crystal  functional  remark  result
amorphous Ti51Bi36La13 oxide  r2SCAN with HSE06's shift  a learned potential made the glass  calculated Tauc optical gap 3.72 eV; refractive index at 633 nm 2.383
a-Al₀.₆Si₀.₂Y₀.₂O₀.₉₇N₀.₄₂  r2SCAN with HSE06's shift  a learned potential made the glass  calculated Tauc optical gap 4.90 eV; refractive index at 633 nm 1.847
amorphous Ga26Ge12Te62  r2SCAN with HSE06's shift  a learned potential made the glass; this method failed a lab check: Tauc gap, between like materials  calculated Tauc optical gap 0.823 eV
a-SiO₂–Li₂O–CaO (82.2 mol% SiO₂, 11.1 mol% Li₂O, 6.7 mol% CaO)  r2SCAN with HSE06's shift  a learned potential made the glass  calculated Tauc optical gap 6.77 eV; refractive index at 633 nm 1.508